DFT results

| crystal | space group | system | functional | remark | VBM depth below vacuum [eV] |
|---|---|---|---|---|---|
| InSb3STe5 | Cm | sheet, 1 layer | HSE06+D3 | doubtful | 5.3 |